Simulation summary

a-Al₂O₃ (7.2 F/nm²), C atom (bonded to 3 H and C; one of 2 alike) of intact adsorbed AlMe2(OiPr), coverage 0.90 per nm² / r2SCAN on r2SCAN+rVV10 geometries (remark: one small patch, and a learned potential made the glass; the surface is metastable, as it has a lower form; a bond of the surface opens) / ground-state Bader charge of C: 0.07 e / final-state Bader charge of C, including the core-hole charge: -1.08 e / Bader electrons gained by the adsorbate upon core-hole creation (overestimates the charge transfer): 0.06 / difference between the highest and lowest initial-state C 1s shifts of like atoms: 0.27 eV
AlN(0001) with 0.75 F per top-layer Al atom, C atom (bonded to 3 H and Al, and to Al of the surface) of intact adsorbed AlMe2Cl, coverage 1.00 per nm² / r2SCAN on r2SCAN+rVV10 geometries (remark: the slab has an unscreened polarization field; at best metastable, as a reacted form is lower; a bond of the surface opens) / ground-state Bader charge of C: -1.18 e / final-state Bader charge of C, including the core-hole charge: -1.61 e / Bader electrons gained by the adsorbate upon core-hole creation (overestimates the charge transfer): 0.18